NdTb3S6 (P2_1/m, no. 11) by r2SCAN => electron density of states mass 0.86 m_e, effective density of conduction states at 300 K 2e+19 per cm³, distance to the next conduction band 0.59 eV, hole mass 0.75 m_e, hole density of states mass 0.99 m_e, effective density of valence states at 300 K 2.5e+19 per cm³
NaBeCl3 (P-1, no. 2) by r2SCAN+rVV10 => electron density of states mass 0.46 m_e, effective density of conduction states at 300 K 7.9e+18 per cm³, distance to the next conduction band 1.69 eV, hole mass 4.1 m_e, hole density of states mass 8.9 m_e, effective density of valence states at 300 K 6.7e+20 per cm³